Computed values

CaIn2Pd3 in P6_3/mmc, hexagonal was studied in r²SCAN, where its spectral reflectance R(λ) at 450 nm equals 44 %, its spectral reflectance R(λ) at 550 nm equals 53 %, its spectral reflectance R(λ) at 633 nm equals 70 % and its spectral reflectance R(λ) at 650 nm equals 72 %.

Within r²SCAN, Ti4MoCu in P4/mmm is found to have a spectral reflectance R(λ) at 450 nm of 51 %, a spectral reflectance R(λ) at 550 nm of 58 %, a spectral reflectance R(λ) at 633 nm of 60 % and a spectral reflectance R(λ) at 650 nm of 61 %.

Within r²SCAN, Ir4PdTa5 in P4/mmm, tetragonal is found to have a spectral reflectance R(λ) at 450 nm of 55 %, a spectral reflectance R(λ) at 550 nm of 50 %, a spectral reflectance R(λ) at 633 nm of 44 % and a spectral reflectance R(λ) at 650 nm of 43 %.

filled skutterudite LaOs4Sb12 was studied in r²SCAN, where its spectral reflectance R(λ) at 450 nm equals 52 %, its spectral reflectance R(λ) at 550 nm equals 49 %, its spectral reflectance R(λ) at 633 nm equals 48 % and its spectral reflectance R(λ) at 650 nm equals 48 %.

Within r²SCAN, GaPtZn in P4/nmm, tetragonal is found to have a spectral reflectance R(λ) at 450 nm of 65 %, a spectral reflectance R(λ) at 550 nm of 80 %, a spectral reflectance R(λ) at 633 nm of 84 % and a spectral reflectance R(λ) at 650 nm of 84 %.

Within r²SCAN, ordered AuSn0.5Ge0.5 in R-3m, rhombohedral is found to have a spectral reflectance R(λ) at 450 nm of 83 %, a spectral reflectance R(λ) at 550 nm of 80 %, a spectral reflectance R(λ) at 633 nm of 80 % and a spectral reflectance R(λ) at 650 nm of 80 %.

N2PS2Y6 in C2/m, monoclinic was studied in r²SCAN, where its spectral reflectance R(λ) at 450 nm equals 24 %, its spectral reflectance R(λ) at 550 nm equals 29 %, its spectral reflectance R(λ) at 633 nm equals 41 % and its spectral reflectance R(λ) at 650 nm equals 42 %.

InSb2Zr2 in P4/mbm, tetragonal was studied in r²SCAN, where its spectral reflectance R(λ) at 450 nm equals 48 %, its spectral reflectance R(λ) at 550 nm equals 46 %, its spectral reflectance R(λ) at 633 nm equals 50 % and its spectral reflectance R(λ) at 650 nm equals 50 %.

MnRhTaTi in P4mm, tetragonal was studied in r²SCAN, where its spectral reflectance R(λ) at 450 nm equals 56 %, its spectral reflectance R(λ) at 550 nm equals 52 %, its spectral reflectance R(λ) at 633 nm equals 51 % and its spectral reflectance R(λ) at 650 nm equals 51 %.

Within r²SCAN, CoGaSn in F-43m, cubic is found to have a spectral reflectance R(λ) at 450 nm of 57 %, a spectral reflectance R(λ) at 550 nm of 49 %, a spectral reflectance R(λ) at 633 nm of 45 % and a spectral reflectance R(λ) at 650 nm of 45 %.

Within r²SCAN, InPt2Tb in P6_3/mmc, hexagonal is found to have a spectral reflectance R(λ) at 450 nm of 45 %, a spectral reflectance R(λ) at 550 nm of 48 %, a spectral reflectance R(λ) at 633 nm of 56 % and a spectral reflectance R(λ) at 650 nm of 57 %.

Within r²SCAN, Ca5Pt2Sn5 in C2/m is found to have a spectral reflectance R(λ) at 450 nm of 50 %, a spectral reflectance R(λ) at 550 nm of 43 %, a spectral reflectance R(λ) at 633 nm of 38 % and a spectral reflectance R(λ) at 650 nm of 39 %.

Within r²SCAN, Ca2Ga2Ni in C2/m, monoclinic is found to have a spectral reflectance R(λ) at 450 nm of 50 %, a spectral reflectance R(λ) at 550 nm of 60 %, a spectral reflectance R(λ) at 633 nm of 62 % and a spectral reflectance R(λ) at 650 nm of 61 %.

Within r²SCAN, Ga3MgZn2 in R-3m, rhombohedral is found to have a spectral reflectance R(λ) at 450 nm of 83 %, a spectral reflectance R(λ) at 550 nm of 85 %, a spectral reflectance R(λ) at 633 nm of 85 % and a spectral reflectance R(λ) at 650 nm of 85 %.

Al3Au4MgSr2 in P-4m2, tetragonal was studied in r²SCAN, where its spectral reflectance R(λ) at 450 nm equals 70 %, its spectral reflectance R(λ) at 550 nm equals 69 %, its spectral reflectance R(λ) at 633 nm equals 71 % and its spectral reflectance R(λ) at 650 nm equals 71 %.

C2Ca3Ni6Pt in R-3m, rhombohedral was studied in r²SCAN, where its spectral reflectance R(λ) at 450 nm equals 45 %, its spectral reflectance R(λ) at 550 nm equals 53 %, its spectral reflectance R(λ) at 633 nm equals 53 % and its spectral reflectance R(λ) at 650 nm equals 53 %.

Within r2SCAN+rVV10, Ba4AlSb4 in P42/nmc is found to have a spectral reflectance R(λ) at 450 nm of 29 %, a spectral reflectance R(λ) at 550 nm of 29 %, a spectral reflectance R(λ) at 633 nm of 28 % and a spectral reflectance R(λ) at 650 nm of 28 %.

Within r²SCAN, Ca4Mg2Zn3 in C2/m, monoclinic is found to have a spectral reflectance R(λ) at 450 nm of 57 %, a spectral reflectance R(λ) at 550 nm of 67 %, a spectral reflectance R(λ) at 633 nm of 74 % and a spectral reflectance R(λ) at 650 nm of 75 %.

AlPt4Si3Sr2 in P-4m2, tetragonal was studied in r²SCAN, where its spectral reflectance R(λ) at 450 nm equals 49 %, its spectral reflectance R(λ) at 550 nm equals 58 %, its spectral reflectance R(λ) at 633 nm equals 61 % and its spectral reflectance R(λ) at 650 nm equals 62 %.

Within r²SCAN, Au2SnY in P6_3/mmc, hexagonal is found to have a spectral reflectance R(λ) at 450 nm of 51 %, a spectral reflectance R(λ) at 550 nm of 50 %, a spectral reflectance R(λ) at 633 nm of 54 % and a spectral reflectance R(λ) at 650 nm of 51 %.

In4LaMgPd2 in Amm2, orthorhombic was studied in r²SCAN, where its spectral reflectance R(λ) at 450 nm equals 56 %, its spectral reflectance R(λ) at 550 nm equals 58 %, its spectral reflectance R(λ) at 633 nm equals 59 % and its spectral reflectance R(λ) at 650 nm equals 59 %.

B2La3N3Rh2 in I4/mmm, tetragonal was studied in r²SCAN, where its spectral reflectance R(λ) at 450 nm equals 37 %, its spectral reflectance R(λ) at 550 nm equals 40 %, its spectral reflectance R(λ) at 633 nm equals 36 % and its spectral reflectance R(λ) at 650 nm equals 35 %.

Within r2SCAN+U, Fe2O9SnSr3 in P-3m1, trigonal is found to have a spectral reflectance R(λ) at 450 nm of 21 %, a spectral reflectance R(λ) at 550 nm of 12 %, a spectral reflectance R(λ) at 633 nm of 19 % and a spectral reflectance R(λ) at 650 nm of 22 %.

Within r²SCAN, L21 Cu2InSm is found to have a spectral reflectance R(λ) at 450 nm of 44 %, a spectral reflectance R(λ) at 550 nm of 53 %, a spectral reflectance R(λ) at 633 nm of 47 % and a spectral reflectance R(λ) at 650 nm of 45 %.

Within r²SCAN, CaGaMg2 in Cmcm, orthorhombic is found to have a spectral reflectance R(λ) at 450 nm of 71 %, a spectral reflectance R(λ) at 550 nm of 70 %, a spectral reflectance R(λ) at 633 nm of 68 % and a spectral reflectance R(λ) at 650 nm of 68 %.

MnNbNiPt in Pmmm, orthorhombic was studied in r²SCAN, where its spectral reflectance R(λ) at 450 nm equals 61 %, its spectral reflectance R(λ) at 550 nm equals 60 %, its spectral reflectance R(λ) at 633 nm equals 60 % and its spectral reflectance R(λ) at 650 nm equals 61 %.

GdO2Y in R-3m, rhombohedral was studied in r²SCAN, where its spectral reflectance R(λ) at 450 nm equals 39 %, its spectral reflectance R(λ) at 550 nm equals 42 %, its spectral reflectance R(λ) at 633 nm equals 47 % and its spectral reflectance R(λ) at 650 nm equals 47 %.

Cu3Ga4GeLa2 in P-4m2, tetragonal was studied in r²SCAN, where its spectral reflectance R(λ) at 450 nm equals 54 %, its spectral reflectance R(λ) at 550 nm equals 55 %, its spectral reflectance R(λ) at 633 nm equals 58 % and its spectral reflectance R(λ) at 650 nm equals 58 %.

Within r²SCAN, IrLa2MgSr in P4/mmm, tetragonal is found to have a spectral reflectance R(λ) at 450 nm of 47 %, a spectral reflectance R(λ) at 550 nm of 56 %, a spectral reflectance R(λ) at 633 nm of 52 % and a spectral reflectance R(λ) at 650 nm of 52 %.

As5Se8 in F-43m was studied in r2SCAN+rVV10, where its spectral reflectance R(λ) at 450 nm equals 50 %, its spectral reflectance R(λ) at 550 nm equals 42 %, its spectral reflectance R(λ) at 633 nm equals 40 % and its spectral reflectance R(λ) at 650 nm equals 43 %.

Ag2In3La3Rh in P-62m, hexagonal was studied in r²SCAN, where its spectral reflectance R(λ) at 450 nm equals 48 %, its spectral reflectance R(λ) at 550 nm equals 53 %, its spectral reflectance R(λ) at 633 nm equals 55 % and its spectral reflectance R(λ) at 650 nm equals 55 %.

Within r²SCAN, LaYAu3 in Cmcm is found to have a spectral reflectance R(λ) at 450 nm of 44 %, a spectral reflectance R(λ) at 550 nm of 54 %, a spectral reflectance R(λ) at 633 nm of 62 % and a spectral reflectance R(λ) at 650 nm of 64 %.